First-principles data

non-crystalline InGaZnO4 formed by cooling at 3 kelvin per picosecond, Zn atom (bonded to 5 O; to 4 O without the defect; 2.61 Å from the defect) at interstitial H (charge -1; as a hydroxyl; nearest metals Ga at 2.4 Å, Zn at 2.5 Å, Zn at 2.6 Å, In at 2.7 Å and In at 2.8 Å) / HSE06 on r2SCAN geometries (remark: such values missed their lab check; a learned potential made the glass; metals trap two of the electrons, and in HSE06 such forms are almost never as stable as charge +1; includes a lasting rearrangement of the glass) / quadrupole coupling C_Q of ⁶⁷Zn 23.4 MHz
the reaction AlBr3* → AlBr2* + Br* on Mo(111) / rev-vdW-DF2 (remark: this method puts whole depositions too far uphill) / reaction energy (each species adsorbed separately) -0.39 eV
hexagonal Os (P63/mmc, #194), substitutional Al atom / PBEsol on r2SCAN geometries (remark: not checked against measurements) / solution energy (against bulk Al) -0.01 eV
the aqueous equilibrium [Zn(H2O)6]²⁺ + SO4²⁻ ⇌ [Zn(SO4)(H2O)5] + H2O, ligand, in any protonation state: sulfate / ωB97M-V/C-PCM//B3LYP-D4 with no outer waters (remark: the same calculation in ωB97M-V/SMD missed its lab check) / log10 of the binding constant at 25 °C 15.3
interstitial H in a stack of amorphous HfO2 between W(110) electrodes with 6.2 more O per nm², 3.8 Å inside the electrode from interface 1, 8.8×10¹³ per cm² / LAK (remark: one site in one model) / Bader charge of the H atom -0.66 e
heavily titanium-doped ZnO (P63mc, 6.25% of the zinc replaced, 2.6×10²¹ dopant atoms/cm³), neutral dopants arranged periodically, fixed undoped r2SCAN cell, without spin-orbit interaction / DFT (r2SCAN) (remark: not checked against measurements) / mean energy of the second-lowest majority-spin Ti d level in the conduction band (above the valence band edge) 4.49 eV / bottom of the second-lowest majority-spin Ti d level in the conduction band (above the valence band edge) 4.06 eV / top of the second-lowest majority-spin Ti d level in the conduction band (above the valence band edge) 5.08 eV / filling of the second-lowest majority-spin Ti d level in the conduction band 0.0 % / share on Ti of the second-lowest majority-spin Ti d level in the conduction band 62 %
L21 AlCu2Hf, DFT-r2SCAN optimised crystal structure / DFT (r2SCAN) / ballistic conductance per area (across the (001) plane) 0.589 ×10¹⁵ S/m² / ballistic conductance per area (across the (110) plane) 0.629 ×10¹⁵ S/m² / ballistic conductance per area (across the (111) plane) 0.672 ×10¹⁵ S/m²
Na adatom defect on a suspended 1T-SnS2 monolayer / hybrid DFT (HSE06) (remark: such sites, shapes and spins missed their lab check) / net spin moment (charge +1) 0.0 μB / distance from the Na atom to its nearest neighbour, S (charge +1) 2.85 Å / height of the Na atom above the sheet's outer atomic plane (charge +1) 1.94 Å / Bader charge of the Na atom (charge +1) 0.91 e / net spin moment (charge -1) 0.0 μB / distance from the Na atom to its nearest neighbour, S (charge -1) 2.74 Å
cleavage of hydrogen from surface-bound CNH, with CN and H both staying adsorbed, on tetragonal WSi2(112) terminated by silicon / harmonic transition-state theory on rev-vdW-DF2 (remark: this method missed its lab check on barriers; the surface itself rearranges) / log10 of the forward rate constant in s⁻¹ (200 °C) 4.0 / log10 of the forward rate constant in s⁻¹ (300 °C) 5.9 / log10 of the forward rate constant in s⁻¹ (400 °C) 7.2
diamond cubic Si (Fd-3m, #227), substitutional Be atom, total spin moment of 1 μB in the -1 charge state and 0 μB in the -2 charge state / DD-r2SCAN / mass-weighted displacement ΔQ between the charge states (-1/-2) 1.00 amu^½ Å / largest displacement of an atom between the charge states (-1/-2) 0.10 Å
Ru-substituted NiAl(110) (one Al replaced in the terminating Al/Ni plane) / RPBE on rescaled rev-vdW-DF2 geometries (remark: the same calculation in rev-vdW-DF2 missed its lab check on pure metals) / substitution energy (Ru taken from solid Ru, Al returned to solid Al) 2.12 eV / segregation energy (from the like site 4.2 Å deep, negative if this site is favored) 0.16 eV
beta-Ga2O3, Zn at the Ga position, 4i lattice site, nearest-neighbour shell of 4 O atoms, mean separation 1.85 Å / hybrid DFT (HSE06) (remark: a lower state may be missing; not checked against measurements) / zero phonon line (electron capture at charge 0) 3.24 eV / relaxation energy (electron capture at charge 0) 1.21 eV / mean phonon energy (electron capture at charge 0) 53 meV / lower bound on the Huang Rhys factor (electron capture at charge 0) 22.7 / classical barrier to nonradiative capture (electron capture at charge 0) 0.85 eV / emission peak if radiative (electron capture at charge 0) 2.03 eV
O3 adsorbed on bare θ-TaN(0001), ending in Ta, coverage 1.12 per nm², reacted: split into 3 × O (on Ta), 2 O-O bonds opened / r2SCAN+rVV10 (remark: the surface is metastable, as it has a lower form) / net Bader charge on the adsorbate's original atoms -3.69 e / work function change on adsorption -0.09 eV
SiF3I adsorbate on IrSi(011) with Si termination, indexed with axes b < a < c / RPBE//rev-vdW-DF2 (remark: the same calculation in rev-vdW-DF2 missed its lab check) / adsorption energy (negative if bound) 0.24 eV / formation energy (against HF(g), SiH4(g), HI(g) and H2(g)) -3.74 eV
Al(CH3)ClI adsorbed on the Al/Sc termination of Al3Sc(111) / rev-vdW-DF2 (remark: this method missed its lab check; some starts fell apart, so it may be short-lived) / adsorption energy (negative if bound) -2.08 eV / formation energy (against Al(s), CH4(g), HCl(g), HI(g) and H2(g)) -3.49 eV
cyclo[C(CHCH2)CHCHCHCH] ring on the Ru/Si termination of CsCl-type RuSi(110) / rev-vdW-DF2 / net Bader charge on the adsorbate -0.38 e / work function change on adsorption (one adsorbate per 0.97 nm²) -0.75 eV / highest harmonic wavenumber of the adsorbate 3128 cm-1
gaseous ReOCl2, name: dichlorooxorhenium / CCSD(T)//ωB97X-D3(BJ) (remark: not checked against measurements) / vertical ionization energy 9.12 eV / vertical electron affinity 1.85 eV / adiabatic electron affinity 2.02 eV / anion vertical detachment energy 2.10 eV
non-crystalline In-Zn oxide of metal composition In:Zn = 1:1, O atom (bonded to 3 In at 2.05 to 2.08 Å), quenched sample no. 2, free of defects / LAK on r2SCAN geometries (remark: such values missed their lab check; a learned potential made the glass) / quadrupole coupling C_Q of ¹⁷O 4.32 MHz
isolated Cu(ads) at step B (triangular microfacet) of Pt(111) / transition-state theory on RPBE with PBEsol's prefactor (remark: the same calculation in r2SCAN+rVV10 missed its lab check on barriers; the program warned about an electronic state) / rate per path of hopping on the terrace (25 °C) 6.3e+09 s⁻¹ / rate per path of hopping on the terrace (100 °C) 2.1e+10 s⁻¹ / rate per path of hopping on the terrace (250 °C) 8.2e+10 s⁻¹
bare amorphous HfO2 surface, reaction [C6H5N]H* + MoCl5 → [C6H5N]MoCl4* + HCl at a full inhibitor layer of aniline (bound by aniline → C6H6N* + H*; 1.7 per nm²), less one molecule per cell,, 1.19 nm² surface unit cell, gas-phase pressure of 10 Pa / transition-state theory on optB88-vdW//r2SCAN+rVV10 (remark: not checked against measurements; an upper limit; one patch of a glass that a learned potential made; the reference layer relaxed to a lower form; with estimated vibrations) / log10 of the reaction probability per collision (400 °C) 0.0
amorphous Al2O3 with 7.2 OH per nm², bis(ethylcyclopentadienyl)ruthenium adsorbed on a full inhibitor layer of ethanol (bound by EtOH + OH* → C2H5O* + H2O; 5.4 per nm²), less one molecule per cell,, 1.11 nm² cell / ωB97M-V//r2SCAN+rVV10 (remark: not checked against measurements; one patch of a glass that a learned potential made; the slab has a lower form) / molecular adsorption energy (negative if bound) -0.98 eV
S guest atoms at the symmetric (11-21)[1-100] tilt boundary of hcp Ru, on Ru sites, solute coverage 4.77 atoms/nm² / PBEsol + Landauer transport (remark: the same calculation in r2SCAN missed its lab check on pure metals' clean boundaries; may not be converged) / specific resistance added to the clean boundary's 0.43 fΩ m² / specific resistance 0.827 fΩ m² / mean electron reflection probability 56.4 % / Landauer conductance per area 0.6819 ×10¹⁵ S/m²
W(CO)4(PH3) → W(CO)3(PH3) + CO (gas phase) / B2GP-PLYP-D3(BJ)//ωB97X-D3(BJ) (remark: not checked against measurements) / bond dissociation energy at 0 K 2.05 eV
gaseous HfCl4(NCMe), name: (acetonitrile)tetrachlorohafnium / ωB97M-V without VV10//ωB97X-D3(BJ) / dipole moment 9.13 D
NaPd3Si2 (Imm2), r2SCAN structure, axes c < a < b / r2SCAN+SOC / ballistic conductance per area (across the (111) plane) 0.263 ×10¹⁵ S/m²
hydroxylated α-quartz SiO2(0001) (9.7 geminal OH/nm²), F atom (bonded to B; one of 3 alike) of intact adsorbed BF3, 0.70 nm⁻² coverage / HSE06 ΔSCF on r2SCAN+rVV10 geometries (remark: not checked against measurements) / core-level F 1s binding-energy shift (relative to F bonded to B in gaseous BF3) -2.93 eV
an isolated pair of neutral He and Hf atoms, lowest electronic state found, relative to the separate atoms / scalar-relativistic PBE0 (remark: not checked against measurements) / interaction energy (0.35 Å apart) 656.3 eV / interaction energy (0.4 Å apart) 463.8 eV / interaction energy (0.45 Å apart) 334.6 eV / interaction energy (0.5 Å apart) 245.5 eV
gaseous RuHCl3⁻, doublet, anion of: trichlorohydridoruthenium / ωB97X-D3(BJ) (remark: a ground state's spin is unsure) / lowest Hirshfeld spin population on one Cl atom 0.06 / highest Hirshfeld spin population on one Cl atom 0.07
gaseous GeH3(OMe)⁻, doublet, anion of: methoxygermane / ωB97X-D3(BJ) (remark: the ion is at best metastable) / zero-point energy 1.642 eV
cubic AuH3Ti3 (Pm-3n, #223), DFT-r2SCAN optimised crystal structure / HSE06 + Boltzmann transport with a constant mean free path (remark: the same calculation in r2SCAN missed its lab check) / ordinary weak-field Hall coefficient at 295 K (negative if electron-like) 12.2 ×10⁻¹⁰ m³/C
reaction 11/2 [Al(N(CH3)2)3]2(g) + 2 TaF5(g) → Ta2Al(s) + 10 Al(N(CH3)2)2F(g) + 13 CH3NCH2(g) + 13/2 H2(g) / rev-vdW-DF2 (remark: this method missed its lab check, putting depositions too far uphill) / electronic reaction energy 25.76 eV / reaction free energy with each gas at 1 bar (200 °C) 5.29 eV / reaction free energy with each gas at 1 bar (300 °C) 1.57 eV / reaction free energy with each gas at 1 bar (400 °C) -2.14 eV
Sr-doped layered hexagonal Zn0.67Mg0.33O (8.33% of cation sites, layers held flat), fully relaxed, single Zn28Mg16Sr4O48 SQS / DFT (r2SCAN) (remark: not checked against measurements) / lattice constant a 3.511 Å / lattice constant c 4.442 Å